HSE06 gives a F(Se) center in Nb2Pd3Se8 (space group Pbam, orthorhombic) (4h site at (0.07, 0.38, 0.5)) a (0/+) level relative to the valence band maximum of 0.69 eV and a (0/+) level's depth below the conduction band minimum of 0.31 eV.

r2SCAN gives La(Hf)-La(Hf) in hafnon (HfO4Si) a (−/0) level relative to the valence band maximum of 0.15 eV and a (2−/−) level relative to the valence band maximum of 0.51 eV.

HSE06 gives a F(Se) center in GeK4Se4 (space group P-43n, cubic) (24i position, fractional coordinates 0.1, 0.35, 0.61) a (−/+) level relative to the valence band maximum of 2.02 eV and a (−/+) level's depth below the conduction band minimum of 1.22 eV.

r2SCAN+rVV10 with HSE06 band edges gives Al on Ga's site in Sr2GaAlSe5 (space group Cmc21) a (0/+) level relative to the valence band maximum of 0.13 eV and a (0/+) level's depth below the conduction band minimum of 2.14 eV.

DD-RSH-CAM predicts that a Li(Mg) center in ordered inverse spinel Ga2MgO4 (space group P4_122, tetragonal) has a (0/+) level relative to the valence band maximum of 1.80 eV, a (0/+) level's depth below the conduction band minimum of 4.56 eV, a (−/0) level relative to the valence band maximum of 2.31 eV and a (−/0) level's depth below the conduction band minimum of 4.06 eV.

HSE06 gives a F(P) center in FPSrZn (space group P4/nmm, tetragonal) (remark: further charges may be stable) a (0/2+) level relative to the valence band maximum of 0.41 eV and a (0/2+) level's depth below the conduction band minimum of 1.30 eV.

HSE06 predicts that S(N)-Va(B) in zinc-blende BN (remark: S_N–v_B(0) has rearranged away from the named sites) has a (0/+) level relative to the valence band maximum of 0.77 eV, a (0/+) level's depth below the conduction band minimum of 5.03 eV, a (−/0) level relative to the valence band maximum of 2.56 eV and a (−/0) level's depth below the conduction band minimum of 3.23 eV.

r2SCAN with HSE06 band edges predicts that a Va(Be) center in AsBe2Ge2P3 (space group C2, monoclinic) has a (+/2+) level relative to the valence band maximum of 0.23 eV, a (+/2+) level's depth below the conduction band minimum of 1.25 eV, a (0/+) level relative to the valence band maximum of 0.44 eV, a (0/+) level's depth below the conduction band minimum of 1.04 eV, a (−/0) level relative to the valence band maximum of 0.63 eV and a (−/0) level's depth below the conduction band minimum of 0.85 eV.

HSE06 gives N on O's site next to Nb on Sn's site in rutile SnO2 (space group P42/mnm) (remark: N_O–Nb_Sn(+6) may not be converged; the host may rearrange around N_O–Nb_Sn(+6)) a (+/6+) level relative to the valence band maximum of 0.66 eV and a (+/6+) level's depth below the conduction band minimum of 2.18 eV.

r2SCAN with HSE06 band edges predicts that a B(C) center in 24R-CSi (Wyckoff site 3a, x = 0, y = 0, z = 0.24) has a (0/+) level relative to the valence band maximum of 0.34 eV, a (0/+) level's depth below the conduction band minimum of 2.27 eV, a (−/0) level relative to the valence band maximum of 1.00 eV and a (−/0) level's depth below the conduction band minimum of 1.61 eV. Measurements on CSi (6H, P63mc) find a defect level above the valence band of 0.73 eV (for B, acceptor, optical ionisation) and a defect level above the valence band of 723 meV (for B, acceptor, cubic site, photoluminescence).

DD-RSH-CAM gives interstitial H in InGeO3 (space group P-31m) a (0/+) level relative to the valence band maximum of 4.04 eV and a (0/+) level's depth below the conduction band minimum of 0.05 eV.

DD-RSH-CAM gives an Al(Hf) center in F6HfLi2 (space group P-31m, trigonal) (remark: further charges may be stable) a (0/+) level relative to the valence band maximum of 1.19 eV, a (0/+) level's depth below the conduction band minimum of 12.93 eV, a (−/0) level relative to the valence band maximum of 4.70 eV and a (−/0) level's depth below the conduction band minimum of 9.42 eV.